Zr3GeO [Cmcm] by GGA-PBEsol → formation energy -1.61 eV/atom